DFT results

Ta6C5 (tantalum carbide) (C2/m, monoclinic) | PET-MAD-S 1.6 (machine-learned potential) | incompressibility: 222 GPa
Ca2PoTe (P4/mmm, tetragonal) | PET-MAD-S 1.6 (machine-learned potential) | incompressibility: 39 GPa
Zr4Ni8AlGaSb2 (C2/m, monoclinic) | SevenNet-l3i5 (machine-learned potential) | incompressibility: 147 GPa
Y2NiN2 (yttrium nickel nitride) (I4/mmm, tetragonal) | PBEsol | incompressibility: 155 GPa